Computed values

We ran r²SCAN+SOC on substitutional Ge on the Sn site (Ge$_{Sn}$) in PtAu$_2$Sn$_3$ (R-3c) (1 out of 12) (remark: doubtful: it includes the strain energy of another functional's geometry) and found that its energy of substitution is 0.6 eV.